{"formula": "a-InGaZnO4 at a low density of 5.53 g/cm³", "case": "In atom (bonded to 6 O; 2.85 Å from the defect) at an O vacancy holding two H (charge 0; as two H on metals; the missing O was bonded to 2 In, 1 Ga and 1 Zn; nearest metals Ga at 1.7 Å, Zn at 2.1 Å, In at 2.5 Å, In at 2.8 Å and Ga at 2.9 Å)", "xc": "r2SCAN", "remark": "such values missed their lab check, which had only other elements; a learned potential made the glass", "QCC C_Q for In-115 [MHz]": 151, "quadrupolar asymmetry": 0.75}
{"formula": "Cu(111) surface reaction iPr-MeAMD(ad) + NH3(ad) → H(iPr-MeAMD)(ad) + NH2(ad)", "case": "HiPr-amd: N,N'-diisopropylacetamidine, iPr-amd: N,N'-diisopropylacetamidinate", "xc": "harmonic transition-state theory on RPBE//rev-vdW-DF2", "log10 of the forward rate coefficient in s⁻¹ per surface site at 200 °C, for unit coverages of the reactants": 2.7, "log10 of the forward rate coefficient in s⁻¹ per surface site at 300 °C, for unit coverages of the reactants": 4.2, "log10 of the forward rate coefficient in s⁻¹ per surface site at 400 °C, for unit coverages of the reactants": 5.3, "log10 of the reverse rate constant in s⁻¹ at 300 °C, per site at unit coverages": 6.4}
{"formula": "Ge-O bond breaking by acid hydrolysis (H3O⁺, aqueous) in the GeH2(SiH3)-OH cluster model of SiGe", "case": "3 extra explicit H2O, [etchant] = 1 M, associative pathway", "xc": "DLPNO-CCSD(T)/CBS//B3LYP-D4 plus ωB97M-V/SMD solvation", "remark": "this method missed its lab check; the change with temperature is unreliable", "log10 of the per-bond transition state theory rate in s⁻¹ at 80 °C in 1 M etchant": 5.7, "log10 of the per-bond transition state theory rate in s⁻¹ at 160 °C in 1 M etchant": 5.3}
{"formula": "HfCl4 on clean β-Ga2O3(010)", "case": "coverage 0.73 per nm², reacted: split into HfCl3 (on Ga and O) and Cl (on Ga), 1 Hf-Cl bond opened", "xc": "RPBE-D3//r2SCAN+rVV10", "remark": "not checked against measurements; the surface is metastable, as it has a lower form; other products may be lower", "energy of reactive adsorption from the gas phase, negative for exothermic adsorption [eV]": -3.49}